[PBE0-D3(BJ)] the gas-phase reaction [Mo(NH2)4]2 → 2 Mo(NH2)4 (remark: not checked against measurements; the functionals disagree widely): dissociation enthalpy at 298 K = 221.5 kJ/mol, reaction entropy at 298 K and 1 bar = 215 J/(mol K)
[ωB97M-V//PBE0-D3(BJ)] the gas-phase reaction [Ti(OMe)4]2 → 2 Ti(OMe)4 (remark: not checked against measurements): dissociation enthalpy at 298 K = 106.8 kJ/mol, Gibbs energy of reaction at 298 K and 1 bar = 35 kJ/mol, Gibbs energy of reaction at 500 K and 1 bar = -8 kJ/mol, Gibbs energy of reaction at 700 K and 1 bar = -47 kJ/mol
[CCSD(T)//PBE0-D3(BJ)] gas-phase reaction [ZnCl(SH)]2 → 2 ZnCl(SH) (remark: not checked against measurements): dissociation enthalpy at 298 K = 99.1 kJ/mol
[ωB97M-V//PBE0-D3(BJ)] gas-phase reaction [Ba(OH)2]2 → 2 Ba(OH)2 (remark: not checked against measurements): dissociation enthalpy at 298 K = 215.1 kJ/mol, Gibbs energy of reaction at 298 K and 1 bar = 169 kJ/mol, Gibbs energy of reaction at 500 K and 1 bar = 137 kJ/mol, Gibbs energy of reaction at 700 K and 1 bar = 106 kJ/mol
[ωB97M-V//PBE0-D3(BJ)] gas-phase reaction [Zr(SH)4]2 → 2 Zr(SH)4 (remark: not checked against measurements): dissociation enthalpy at 298 K = 144.2 kJ/mol, Gibbs energy of reaction at 298 K and 1 bar = 78 kJ/mol, Gibbs energy of reaction at 500 K and 1 bar = 34 kJ/mol, Gibbs energy of reaction at 700 K and 1 bar = -9 kJ/mol
[r2SCAN-D4//PBE0-D3(BJ)] gas-phase reaction [AlMe2(OMe)]2 → 2 AlMe2(OMe) (remark: not checked against measurements): dissociation enthalpy at 298 K = 244.8 kJ/mol
[r2SCAN-D4//PBE0-D3(BJ)] the gas-phase reaction [SnF2]2 → 2 SnF2: dissociation enthalpy at 298 K = 161.6 kJ/mol
[r2SCAN+rVV10//PBE0-D3(BJ)] gas-phase reaction Zr2Cl8 → 2 ZrCl4 (remark: not checked against measurements): dissociation enthalpy at 298 K = 40.0 kJ/mol
[ωB97M(2)//PBE0-D3(BJ)] the gas-phase reaction [HfPh4]2 → 2 HfPh4 (remark: not checked against measurements): dissociation enthalpy at 298 K = 117.1 kJ/mol
[ωB97M-V//PBE0-D3(BJ)] gas-phase reaction [Mg(OiPr)2]2 → 2 Mg(OiPr)2 (remark: not checked against measurements): dissociation enthalpy at 298 K = 292.6 kJ/mol, Gibbs energy of reaction at 298 K and 1 bar = 227 kJ/mol, Gibbs energy of reaction at 500 K and 1 bar = 181 kJ/mol, Gibbs energy of reaction at 700 K and 1 bar = 135 kJ/mol
[PBE0-D3(BJ)] gas-phase reaction Hf2Br8 → 2 HfBr4 (remark: not checked against measurements): dissociation enthalpy at 298 K = 27.9 kJ/mol, reaction entropy at 298 K and 1 bar = 151 J/(mol K)
[ωB97M(2)//PBE0-D3(BJ)] gas-phase reaction [GaF3]2 → 2 GaF3: dissociation enthalpy at 298 K = 167.3 kJ/mol